Simulation summary

Within PBE, HfCrN2 in Imm2 (on the lattice of HfMoN2) is found to have a nearest-neighbor distance averaged over all atoms of 2.169 Å and a mean Cr-site bond distance (CN = 6) of 2.221 Å. Within PBE, WMoO6 in P4mm (-1.5% biaxial strain in the (001) plane, other dimensions held) is found to have a nearest-neighbor distance averaged over all atoms of 1.808 Å, a minimum first-shell distance around O of 1.712 Å and a largest O–ligand distance in the first coordination shell of 1.892 Å. TiW2NbO8 in P2/m (+3% biaxial strain in the (010) plane, other dimensions held) was studied in PBEsol, where its nearest-neighbor distance averaged over all atoms equals 2.013 Å, its minimum first-shell distance around Ti equals 1.993 Å and its largest Ti–ligand distance in the first coordination shell equals 2.098 Å. NbMoS2Se2 in P-6m2 (+3% biaxial strain in the (0001) plane, other dimensions held) was studied in rev-vdW-DF2, where its nearest-neighbor distance averaged over all atoms equals 2.531 Å, its minimum first-shell distance around Nb equals 2.500 Å and its largest Nb–ligand distance in the first coordination shell equals 2.500 Å. Within PBEsol, ordered Hf0.5Zr0.5O2 in Pc (-4.5% biaxial strain in the (001) plane, other dimensions held) is found to have a nearest-neighbor distance averaged over all atoms of 2.007 Å, a minimum first-shell distance around Hf of 1.974 Å and a largest Hf–ligand distance in the first coordination shell of 2.146 Å. Within PBE, MgMnS2 in C2/m (+1.5% shear strain between [001] and [010]) is found to have a nearest-neighbor distance averaged over all atoms of 2.441 Å, a minimum first-shell distance around Mn of 2.397 Å and a largest Mn–ligand distance in the first coordination shell of 2.581 Å. Within PBEsol, Cd4SiS6 in Cc (+3.6% shear strain between [010] and [100]) is found to have a nearest-neighbor distance averaged over all atoms of 2.338 Å, a minimum first-shell distance around S of 2.113 Å and a largest S–ligand distance in the first coordination shell of 2.542 Å. Within r²SCAN, VRu2TaO8 in Cmm2 (on the lattice of VNb2TaO8) is found to have a nearest-neighbor distance averaged over all atoms of 1.975 Å and a mean Ru-site bond distance (CN = 6) of 2.067 Å. Pd2BiAs in P-6m2 (on the lattice of Pd2BiSb) was studied in PBE, where its nearest-neighbor distance averaged over all atoms equals 2.777 Å and its mean As-site bond distance (CN = 6) equals 2.792 Å. Within PBE, Na2SeO4 in Fddd (on the lattice of Na2SO4) is found to have a nearest-neighbor distance averaged over all atoms of 1.844 Å and a mean Se-site bond distance (CN = 4) of 1.668 Å. In4PAs2Sb in Cm (-2.25% biaxial strain in the (001) plane, other dimensions held) was studied in PBEsol, where its nearest-neighbor distance averaged over all atoms equals 2.572 Å, its minimum first-shell distance around Sb equals 2.716 Å and its largest Sb–ligand distance in the first coordination shell equals 2.749 Å. β-SiC (-3% biaxial strain in the (001) plane, other dimensions held) was studied in PBE, where its nearest-neighbor distance averaged over all atoms equals 1.859 Å, its minimum first-shell distance around C equals 1.859 Å and its largest C–ligand distance in the first coordination shell equals 1.859 Å. YSc2GaN4 in I-4m2 (on the lattice of YSc2InN4) was studied in PBE, where its nearest-neighbor distance averaged over all atoms equals 2.291 Å and its mean Ga-site bond distance (CN = 6) equals 2.352 Å. Within PBE+D3(BJ), VMoSe3S in P3m1 (on the lattice of WMoSe3S) is found to have a nearest-neighbor distance averaged over all atoms of 2.461 Å and a mean V-site bond distance (CN = 6) of 2.471 Å. Within r²SCAN, a sheet of CaI2 is found to have a nearest-neighbor distance averaged over all atoms of 3.152 Å, an out-of-plane distance between the outermost atoms of 3.530 Å, a lattice parameter a of 4.523 Å and a mean Ca-site bond distance (CN = 6) of 3.152 Å. WSeTe in P-6m2 (on the lattice of ReSeTe) was studied in rev-vdW-DF2, where its nearest-neighbor distance averaged over all atoms equals 2.649 Å and its mean W-site bond distance (CN = 6) equals 2.649 Å.